Ti2Mo9Cu in No. 12, +3.38% shear deformation between [100] and [001] | PBEsol (remark: doubtful) | shear stress 2.969 GPa